{"formula": "monoclinic Pd2Ag3", "sg": "C2/m", "xc": "EAM (force field)", "softest optical mode frequency at q = 0 (negative if unstable) [cm^-1]": 108.8}
{"formula": "tetragonal Au3ZnAl2", "sg": "P4/mmm", "xc": "PBEsol", "softest optical mode frequency at q = 0 (negative if unstable) [cm^-1]": 32.21}
{"formula": "Sr2PdGa3", "sg": "P-6m2", "xc": "SevenNet-0 (machine-learned potential)", "softest optical mode frequency at q = 0 (negative if unstable) [cm^-1]": 23.81}
{"formula": "orthorhombic AlSc2In", "sg": "Pmmm", "xc": "MACE-MPA-0 (machine-learned potential)", "softest optical mode frequency at q = 0 (negative if unstable) [cm^-1]": 117.0}
{"formula": "monoclinic Li2Ga2S3Se", "sg": "C2", "xc": "PET-OMAD-S (machine-learned potential)", "softest optical mode frequency at q = 0 (negative if unstable) [cm^-1]": 90.47}
{"formula": "rhombohedral MgZn4Se5", "sg": "R3m", "xc": "r2SCAN", "softest optical mode frequency at q = 0 (negative if unstable) [cm^-1]": 34.69}
{"formula": "hexagonal MgCu6In", "sg": "P-6m2", "xc": "PBEsol", "softest optical mode frequency at q = 0 (negative if unstable) [cm^-1]": 82.39, "phonon resistivity ρph perpendicular to c at T = 300 K [μΩ cm]": 7.172, "ρc (phonon-limited, 300 K) [μΩ cm]": 4.428, "e-ph coupling constant": 0.278, "electronic mean free path at T = 300 K [nm]": 17.44}
{"formula": "monoclinic Ca5VO6", "sg": "C2/m", "case": "+2% uniaxial deformation along [010], cell otherwise fixed", "xc": "r2SCAN", "remark": "not the ground state", "softest optical mode frequency at q = 0 (negative if unstable) [cm^-1]": 180.5}
{"formula": "blue gold (AuIn2)", "case": "biaxially strained by +0.5% in the (110) plane", "xc": "LDA", "softest optical mode frequency at q = 0 (negative if unstable) [cm^-1]": 122.3}
{"formula": "tetragonal BeZnGe2Bi4", "sg": "I-4", "xc": "PET-OMat-S (machine-learned potential)", "remark": "metallic, and in good metals electrons carry most of the heat; the lattice part leaves out scattering by electrons, so may be too high", "softest optical mode frequency at q = 0 (negative if unstable) [cm^-1]": 39.44, "average κL at 300 K [W/(m·K)]": 7.448, "lattice contribution to the thermal conductivity normal to the c axis at 300 K [W/(m·K)]": 7.663, "lattice thermal conductivity κL along c at 300 K [W/(m·K)]": 7.019, "mean κ_lat of the monoisotopic crystal at T = 300 K [W/(m·K)]": 7.514}
{"formula": "tetragonal Cd4HgS5", "sg": "I-4m2", "xc": "LDA", "softest optical mode frequency at q = 0 (negative if unstable) [cm^-1]": 25.16}
{"formula": "D022 TaPd3", "case": "+1.2% [100] uniaxial strain", "xc": "r2SCAN", "softest optical mode frequency at q = 0 (negative if unstable) [cm^-1]": 122.1}